Simulation summary

r2SCAN+rVV10 run on Bi₄Ba₁₀O₃ (103) surface (I4/mmm), BaO-terminated, with Ba beneath finished: work function Φ = 2.3 eV
r2SCAN with HSE06 band edges run on ferroelectric orthorhombic ZrO₂, Ge incorporated on the Zr sublattice finished: full width at half maximum of the emission band at 300 K for hole capture at charge -2 = 0.70 eV
DFT (r2SCAN) run on SmPtSn (Pnma), (100) surface, ending in Sm over Sn finished: azimuthally averaged tensile surface stress = 0.9 N/m
DFT (r2SCAN) run on V₂Ba₃O₃S₄ (101̄1) surface (P6₃), BaS-terminated, with S beneath and, on the other side, BaS-terminated, with V beneath finished: avg. surface energy γs = 0.58 J m-2, directionally averaged mean tensile surface stress f = 0.2 N/m
DFT (r2SCAN) run on CuGaSnS4 (I-4), (110) surface, ending in half a plane of GaS2 over CuSnS2 finished: surface energy = 0.7 J m-2
r2SCAN with HSE06 band edges run on Mg₅SeS₄ (I4/mmm), Se self-interstitial finished: unpaired-spin count for q = +2 = 0.00, unpaired-spin count for q = +1 = 1, unpaired-spin count for q = 0 = 0.00
RPA+ on HSE06's orbitals run on rutile SnO₂, neutral O vacancy, q = 0 (remark: this method missed its lab check) finished: formation energy E_f for μ = ½E(isolated O₂) = 4.78 eV
hybrid DFT (HSE06) run on YGaO3 (C2/c), (001) surface, ending in O over O and O, from the bulk band edges finished: ionization potential (IP) = 7.0 eV
DFT (r2SCAN) run on Rh₃LaSi₂ (Imma), dilute-limit Mg incorporation (remark: it replaces Si) finished: solution enthalpy at the solid solubility limit = 0.11 eV, relaxation volume ΔV_rel = 5.9 Å³ per solute atom
r2SCAN with HSE06 band edges run on Li₈N₂Te (I4₁md), antisite Te on the N sublattice, in the growth that favours it most (remark: further charges may be stable) finished: formation energy (EF = Eg/2) = 2.26 eV
r2SCAN+rVV10 with HSE06 band edges run on BiF5 (I4/m), interstitial F finished: ZPL of the conduction-band-to-defect transition (initial charge state 0) = 1.76 eV, reorganization energy for electron capture by the q = 0 defect = 1.55 eV, average phonon energy ⟨ħω⟩ for electron trapping at a defect of charge 0 = 47 meV, lower-bound estimate of the Huang–Rhys parameter S for electron trapping in charge state 0 = 33.1, classical barrier for nonradiative electron capture in the 0 charge state = 0.01 eV
hybrid DFT (HSE06) run on LaLu0.75Sc0.25O3 (Pnma), random alloy finished: calculated electronic band gap = 6.1 eV
r2SCAN with HSE06 band edges run on MoYB₄ (Pbam), Mo vacancy, in the growth that favours it most (remark: further charges may be stable) finished: E_f(q = -1, EF = E_VBM) = 4.04 eV, E_f(q = -2, EF = E_VBM) = 4.14 eV, E_f(q = -3, EF = E_VBM) = 4.84 eV, E_f(q = -4, EF = E_VBM) = 6.01 eV
r2SCAN with HSE06 band edges run on Nb₃LiO₈ (Cmcm), F incorporated on the O sublattice, site 4c at 0 0.92 0.25 (remark: further charges may be stable) finished: unpaired-spin count for q = +1 = 0.00, unpaired-spin count for q = 0 = 1
hybrid DFT (HSE06) run on ZnIn₂SeTe₃ (I4̄), random solid solution finished: bandgap to the lowest conduction state at the zone-edge wave vector (0.5, 0.5, 0) = 2.08 eV
r2SCAN+rVV10 with HSE06 band edges run on GaS (P6̄m2), S vacancy, site 2g at 0 0 0.35 finished: unpaired-spin count for q = 0 = 0.00, unpaired-spin count for q = -1 = 1, unpaired-spin count for q = -2 = 0.00